{"formula": "CH₃C adlayer on the Si-terminated C54 TiSi₂(111) surface", "case": "slab area 1.36 × 10⁻¹⁴ cm² per cell", "xc": "optB88-vdW//rev-vdW-DF2", "remark": "not checked against measurements; the surface itself rearranges; lies above a mixture of thinner and denser layers in rev-vdW-DF2", "adsorbate formation energy averaged over the layer, 5.9 nm⁻², with chemical potentials set by CH₄(g) and H₂(g) [eV]": 1.91}
{"formula": "Cu(111) surface carrying 1.5 adsorbed hydrogen atoms per nm², with no termination before adsorption", "case": "periodic surface cell, 0.66 nm² in area", "xc": "rev-vdW-DF2//r²SCAN+rVV10", "remark": "r2SCAN+rVV10 missed its lab check on level shifts", "φ [eV]": 5.04, "ΔΦ relative to the unmodified surface [eV]": -0.02}
{"formula": "rutile SnO2", "sg": "P42/mnm", "case": "Fe on Sn's site, charge 0, spin 2, about D2h symmetry, nucleus: Sn with 6 O at 2.04 to 2.08 Å, 3.7 Å from the atom with the most spin, mean of 4 alike", "xc": "r²SCAN on HSE06 geometries", "remark": "the isotropic part lacks core polarization", "isotropic ¹¹⁹Sn hyperfine coupling constant A_iso [MHz]": -18.3, "¹¹⁹Sn dipolar hyperfine coupling T (A∥ = a_iso + 2T) [MHz]": -1.46}
{"formula": "bare Ru(0001)", "case": "reaction RuO4 → RuO3* + O* at a full inhibitor layer of benzotriazole (bound by benzotriazole → C6H5N3*; 1.9 per nm²), 1.57 nm² cell", "xc": "rev-vdW-DF2//r²SCAN+rVV10", "remark": "not checked against measurements", "energy of the adsorbed products relative to the separated reactants [eV]": -4.22}
{"formula": "4H-SiC", "case": "substitutional N impurity at the C site, minimum-energy configuration at every charge state", "xc": "HSE06 hybrid DFT", "remark": "not checked against measurements", "variation in defect formation energy with Fermi level at the top of the valence band, charge state +1, isotropic volume change of -1.5% [meV]": -61, "variation in defect formation energy with Fermi level at the top of the valence band, charge state +1, isotropic volume change of +1.5% [meV]": 60, "strain-induced shift in formation energy under -2% in-plane biaxial strain on (001), q = +1, E_F = E_VBM [meV]": -62, "strain-induced shift in formation energy under +2% in-plane biaxial strain on (001), q = +1, E_F = E_VBM [meV]": 219, "ΔE_f (q = +1, E_F = E_VBM) at -1% strain under uniaxial stress along [100] [meV]": 40, "ΔE_f (q = +1, E_F = E_VBM) at +1% strain under uniaxial stress along [100] [meV]": 62}
{"formula": "an O vacancy near the interface of Al2O3 on Al0.25Ga0.75N(0001)", "case": "0.8 Å into the amorphous Al2O3 from interface 1, the Ga face, (0001), of Al0.25Ga0.75N against Al2O3, total charge +1, reaction: H in the O vacancy → the vacancy + H on a nearby anion", "xc": "r²SCAN + harmonic transition-state theory", "remark": "one path at one site in one model; only H's modes are counted; no tunnelling; not checked against measurements", "forward H/D kinetic isotope effect at 125 °C": 1.7, "forward H/D kinetic isotope effect at 400 °C": 1.5, "hydrogen/deuterium rate ratio of the back reaction at 125 °C": 4.5, "hydrogen/deuterium rate ratio of the back reaction at 400 °C": 2.6}
{"formula": "zincblende Al₀.₆₇Sc₀.₃₃N with 12.5% In cation substitution", "case": "unstressed, disorder represented by a single Al₂₆Sc₁₆In₆N₄₈ quasirandom cell", "xc": "r²SCAN+rVV10", "ECN of Al": 4.0, "average bond length of Al [angstrom]": 1.916, "ECN of Sc": 4.0, "average bond length of Sc [angstrom]": 2.078, "ECN of In": 4.0, "average bond length of In [angstrom]": 2.138}
{"formula": "gaseous GeCl3I", "case": "name: trichloroiodogermane", "xc": "PBE0-D3(BJ)//ωB97X-D3(BJ)", "ionization energy without geometry relaxation [eV]": 10.17}
{"formula": "oxidative addition reaction RhCl(PF₃) + SiH₂Cl₂ → RhH(SiHCl₂)Cl(PF₃) in the gas phase", "xc": "PW6B95-D3(BJ)//ωB97X-D3(BJ)", "remark": "the same calculation in ωB97M-V missed its lab check on activation energies; a lower saddle may exist; one step's saddle wasn't found in DFT", "enthalpy change from the isolated reactants to the transition state of step 2 of 2 on the S = 1 surface at 298 K [kJ/mol]": 34.4}
{"formula": "6L-MoS₂ in the AbA-BcB-AbA-BcB-AbA-BcB configuration", "case": "registry given bottom first, anions in caps", "xc": "HSE06 on r²SCAN+rVV10 geometries", "remark": "not checked against measurements", "CBM weight on layer 5 from the bottom [%]": 50, "CBM weight on layer 6 from the bottom [%]": 0.00}
{"formula": "HN(CH₃)₂(ads) → N(CH₃)₂(ads) + H(ads) on the W(110) surface", "xc": "optB88-vdW//rev-vdW-DF2", "remark": "not checked against measurements", "reaction energy with each species adsorbed separately [eV]": -0.68}
{"formula": "a Ge vacancy near the interface of SiO2 on Si0.75Ge0.25(001) strained to Si", "case": "0.5 Å into the Si0.75Ge0.25 from interface 1, at a site bonded to 1 Ge + 3 Si, Fermi level at the VBM of Si0.75Ge0.25, against Ge", "xc": "HSE06 hybrid DFT", "remark": "one site in one model; not checked against measurements", "formation energy of the -1 charge state [eV]": 2.08}
{"formula": "gas-phase ion-pair formation e⁻ + BCl2(NEtMe) → BCl(NEtMe)⁺ + Cl⁻ + e⁻", "xc": "CCSD(T)//ωB97X-D3(BJ)", "remark": "not checked against measurements", "thermochemical threshold at 0 K [eV]": 7.89}
{"formula": "wurtzite GaN with Sc on 25% of the cation sites", "case": "(0001) film at +3% biaxial strain, one quasi-random Ga36Sc12N48 cell, lowest unconstrained path found for polarization reversal in 48 formula units", "xc": "HSE06 on r²SCAN+rVV10 geometries", "remark": "not checked against measurements", "ferroelectric switching energy barrier [meV per formula unit]": 72.0}
{"formula": "amorphous Al₂O₃ with 7.2 OH/nm²", "case": "reaction [C5H7O2]* + Mo(CO)6 → [C5H7O2]Mo(CO)5* + CO at a full inhibitor layer of acetylacetone (enol) (bound by Hacac + OH* → C5H7O2* + H2O; 3.6 per nm²), cell footprint 1.11 nm², gas pressure set to 10 Pa", "xc": "transition-state theory on HSE06-D3(BJ)//r²SCAN+rVV10", "remark": "not checked against measurements; one patch of a glass that a learned potential made; the slab has a lower form; with estimated vibrations", "base-10 logarithm of the per-site net rate in s⁻¹ at 150 °C, assuming no competing reactions": -9.9, "base-10 logarithm of the per-site net rate in s⁻¹ at 250 °C, assuming no competing reactions": -7.9, "base-10 logarithm of the per-site net rate in s⁻¹ at 350 °C, assuming no competing reactions": -6.6}
{"formula": "silicon-doped wurtzite Al₀.₆₇Sc₀.₃₃N (6.25% of the cation sites) with 2.08% compensating cation vacancies", "case": "zero stress, single Al₂₈Sc₁₆Si₃N₄₈ SQS, monodomain state", "xc": "DFT (PBEsol)", "remark": "not checked against measurements", "stiffness coefficient C11 [GPa]": 287, "stiffness coefficient C12 [GPa]": 141, "stiffness coefficient C13 [GPa]": 122, "stiffness coefficient C33 [GPa]": 181, "stiffness coefficient C44 [GPa]": 88}